Within r2SCAN meta-GGA, Si on Al's site next to Zn on Al's site in α-Al2O3 [R-3c] (in its lowest form at each charge) (remark: its two charges lie on unlike sites or axes; not checked against measurements) is found to have a trap level E$_{t}$ − E$_{v}$ (0/+1) of 0.30 eV, a ∂(ε(+1/0) − E$_{VBM}$)/∂P of 1 meV/GPa and a pressure coefficient of E$_{C}$ − ε(+1/0) of 49 meV/GPa. A Cd$_\text{Mg}$ center in tetragonal magnesium fluoride was studied in G₀W₀@r²SCAN + r²SCAN relaxation energies (remark: may be too deep; the host's gap may be too narrow; not converged with the cell's size; not checked against measurements), where its trap level E$_{t}$ − E$_{v}$ (−2/0) equals 10.88 eV. Within DD-r²SCAN, Sc$_\text{Hf}$-V$_\text{O}$ in ordered Hf$_{0.5}$Zr$_{0.5}$O$_{2}$ [Pc] (on the O sublattice with 2 Hf and 1 Zr neighbours, average bond length 2.11 Å, total magnetization 1 μB for q = -2 and 0 μB for q = -3, in a metastable structure at q = -2) (remark: the pair isn't bound at some charges) is found to have a trap level E$_{t}$ − E$_{v}$ (−3/−2) of 5.60 eV and a trap depth E$_{c}$ − E$_{t}$ (−3/−2) of 0.73 eV. Within DD-r²SCAN, Au$_\text{Si}$-Li$_\text{i}$ in diamond cubic silicon (spin magnetic moments of 3 and 2 μB in charge states +1 and 0, respectively) (remark: the spin is unsure) is found to have a trap level E$_{t}$ − E$_{v}$ (0/+1) of 0.25 eV and a trap depth E$_{c}$ − E$_{t}$ (0/+1) of 0.90 eV. Within HSE06 hybrid DFT, Ir on Ba's site in tetragonal BaTiO3 [P4mm] (remark: the perfect host is probably unstable at 0 K; spin-orbit coupling matters here, and is left out; less sure for a partly filled d or f shell; the host's gap is unsure) is found to have a trap level E$_{t}$ − E$_{v}$ (+3/+4) of 0.71 eV, a trap depth E$_{c}$ − E$_{t}$ (+3/+4) of 2.63 eV, a trap level E$_{t}$ − E$_{v}$ (0/+1) of 2.10 eV, a trap depth E$_{c}$ − E$_{t}$ (0/+1) of 1.25 eV, a trap level E$_{t}$ − E$_{v}$ (−1/0) of 2.52 eV and a trap depth E$_{c}$ − E$_{t}$ (−1/0) of 0.83 eV. Within DD-RSH-CAM, Bi on Si's site in Si2CN4 [Aea2] (remark: spin-orbit coupling matters here, and is left out; this method missed its lab check) is found to have a trap level E$_{t}$ − E$_{v}$ (−1/0) of 2.47 eV and a trap depth E$_{c}$ − E$_{t}$ (−1/0) of 4.98 eV. Within HSE06 hybrid DFT, a Pd$_\text{In}$ center in zinc blende indium(III) phosphide (global-minimum configuration found for each charge state) (remark: the same atoms are lower as another defect; the spin is unsure) is found to have a trap level E$_{t}$ − E$_{v}$ (0/+1) of 0.08 eV, a ∂(ε(+1/0) − E$_{VBM}$)/∂P of 0 meV/GPa and a pressure coefficient of E$_{C}$ − ε(+1/0) of 88 meV/GPa. Within HSE06 hybrid DFT, S on O's site next to a vacancy of O in monoclinic HfO2 [P21/c] (in its lowest form at each charge) (remark: its two charges lie on unlike sites or axes; not checked against measurements) is found to have a trap level E$_{t}$ − E$_{v}$ (0/+1) of 4.45 eV, a ∂(ε(+1/0) − E$_{VBM}$)/∂P of -3 meV/GPa and a pressure coefficient of E$_{C}$ − ε(+1/0) of 3 meV/GPa. Within r²SCAN+rVV10 with HSE06 band edges, a C$_\text{Hf}$ center in CdI2-type hafnium disulphide (remark: a charge may not be stable) is found to have a trap level E$_{t}$ − E$_{v}$ (0/+2) of 0.26 eV and a trap depth E$_{c}$ − E$_{t}$ (0/+2) of 1.59 eV. Ir_i in amorphous Nb$_{2}$O$_{5}$ (mean of per-cell minimum-energy sites) was studied in r2SCAN meta-GGA (remark: not checked against measurements; a learned potential made the glass; a charge between them is left out, as it didn't stay on the guest), where its trap level E$_{t}$ − E$_{v}$ (−1/+1) equals 2.75 eV. A K$_\text{Mg}$ center in magnesium aluminum oxide spinel [Fd$\bar{3}$m] was studied in DD-RSH-CAM (remark: the host's gap may be too wide; this method missed its lab check), where its trap level E$_{t}$ − E$_{v}$ (+2/+3) equals 1.52 eV, its trap depth E$_{c}$ − E$_{t}$ (+2/+3) equals 7.72 eV, its trap level E$_{t}$ − E$_{v}$ (−1/0) equals 2.94 eV and its trap depth E$_{c}$ − E$_{t}$ (−1/0) equals 6.29 eV. Al on C's site next to Be on C's site in C [Fd-3m] (in its lowest form at each charge) was studied in DD-r²SCAN, where its trap level E$_{t}$ − E$_{v}$ (0/+1) equals 0.66 eV, its ∂(ε(+1/0) − E$_{VBM}$)/∂P equals 1 meV/GPa and its pressure coefficient of E$_{C}$ − ε(+1/0) equals 4 meV/GPa.